crystal & symmetry & case & theory & remark & result \\
\hline
monoclinic HfO2 & - & Na_Hf center, spin-polarized, total moment 1 μB at charge state 0 and 0 μB at charge state -1, not the lowest-energy structure but a metastable one at charge state 0 & hybrid DFT (HSE06) & such barriers missed their lab check, and real ones can be far lower & classical barrier for electron capture at charge state 0 (configuration-coordinate diagram) 2.13 eV \\
wurtzite GaN & P63mc & Sb_Ga center, N↑ − N↓ equivalent to 1 μB at q = +1 and 0 μB at q = 0 & DD-r2SCAN & one vibration describes it poorly; such barriers missed their lab check, and real ones can be far lower & classical barrier for electron capture at charge state +1 (configuration-coordinate diagram) 0.00 eV; Marcus-theory energy barrier to electron capture, initial charge +1 0.03 eV; Marcus barrier for hole capture in charge state 0 0.84 eV \\
β-Si3N4 & P63/m & interstitial Au, net spin 1 μB at charge 0 and 0 μB at charge -1 & HISS & such barriers missed their lab check, and real ones can be far lower & classical barrier for electron capture at charge state 0 (configuration-coordinate diagram) 0.72 eV; Marcus-theory energy barrier to electron capture, initial charge 0 0.68 eV \\